Calculations on the point defect K$_\text{Si}$ in 4H-carborundum (site 2a, first coordination shell 4 × C, average site–C distance 1.88 Å) with DD-RSH-CAM yield a shortest K–C separation, defect charge +1 of 2.34 angstrom, an off-center distance of the K dopant, charge state +1 of 0.01 angstrom, a shortest K–C separation, defect charge 0 of 2.33 angstrom, an off-center distance of the K dopant, charge state 0 of 0.03 angstrom, a shortest K–C separation, defect charge -1 of 2.31 angstrom and an off-center distance of the K dopant, charge state -1 of 0.18 angstrom.